Computed values

HSE gives Ni_W defect in a free-standing 2H-WSe2 monolayer a most stable charge with Fermi level in mid gap of 0.00 e, a highest stable charge of 1 e and a lowest stable charge of -1 e.

rev-vdW-DF2 gives Au on Pt's site beside a vacancy of Se in free-standing monolayer 1T-PtSe2 a most stable charge with Fermi level in mid gap of 0.00 e.

dielectric-dependent range-separated hybrid r2SCAN gives Si on S's site in free-standing monolayer 2H-MoS2 a most stable charge with Fermi level in mid gap of -1 e, a highest stable charge of 1 e and a lowest stable charge of -1 e.

rev-vdW-DF2 gives Sb on In's site beside a vacancy of Se in free-standing monolayer InSe a most stable charge with Fermi level in mid gap of 0.00 e.

HSE predicts that Bi adatom on free-standing monolayer 2H-MoSe2 has a most stable charge with Fermi level in mid gap of 0.00 e, a highest stable charge of 1 e and a lowest stable charge of 0.00 e.

HSE predicts that Ti_Te defect in a free-standing 2H-MoTe2 monolayer has a most stable charge with Fermi level in mid gap of 0.00 e, a highest stable charge of 1 e and a lowest stable charge of -1 e.

r2SCAN+rVV10 gives free-standing phosphorene monolayer with H at one P site a most stable charge with Fermi level in mid gap of 0.00 e.

rev-vdW-DF2 predicts that a vacancy of Zr in free-standing monolayer ZrNCl (β) has a most stable charge with Fermi level in mid gap of 0.00 e.

r2SCAN+rVV10 gives O_S defect in a free-standing 1T-SnS2 monolayer a most stable charge with Fermi level in mid gap of 0.00 e.

rev-vdW-DF2 gives H on S's site in free-standing monolayer 1T-HfS2 a most stable charge with Fermi level in mid gap of 1 e.

rev-vdW-DF2 gives N_S in the top S plane paired with the nearest-site N_S in the bottom plane of free-standing ML 2H-WS2 a most stable charge with Fermi level in mid gap of 0.00 e.

HSE gives Se-site Cl in free-standing GaSe single layer a most stable charge with Fermi level in mid gap of 1 e, a highest stable charge of 1 e and a lowest stable charge of -1 e.